{"formula": "N-decorated V_O near the interface between Al2O3 and Al0.25Ga0.75N(0001)", "case": "Ga-face (0001) Al0.25Ga0.75N/a-Al2O3 interface 1, 0.8 Å into the Al2O3", "xc": "HSE06", "remark": "one site in one model; the glass itself may hold the carrier; a lower electronic state wasn't relaxed; this method missed its lab check", "thermodynamic charge transition level ε(+3/+2) referenced to the Al0.25Ga0.75N valence band maximum [eV]": 0.30}
{"formula": "Ga vacancy near the SiO2 interface on both polar faces of Al0.25Ga0.75N", "case": "3.9 Å inside Al0.25Ga0.75N from its N-polar (000-1) interface with SiO2 (interface 2), bonded to 4 N", "xc": "HSE06", "remark": "one site in one model; a metastable level; a broken-symmetry spin state; this method missed its lab check", "thermodynamic charge transition level ε(+1/0) referenced to the Al0.25Ga0.75N valence band maximum [eV]": 0.92, "energy from the +1/0 defect transition level up to the Al0.25Ga0.75N CBM [eV]": 2.80, "(+1/0) charge transition level above the a-SiO2 VBM [eV]": 1.85, "(+1/0) charge transition level below the CBM of amorphous SiO2 [eV]": 5.63}
{"formula": "a Si dangling bond (backed by three N) with Sb in place of the Si near the interface of Si3N4 on the polar faces of Al0.25Ga0.75N", "case": "5.1 Å into the amorphous Si3N4 from interface 2, the N face, (000-1), of Al0.25Ga0.75N against Si3N4", "xc": "HSE06", "remark": "one site in one model; a metastable level; its depth differs with its charge; this method missed its lab check", "thermodynamic charge transition level ε(+1/0) referenced to the Al0.25Ga0.75N valence band maximum [eV]": 1.10}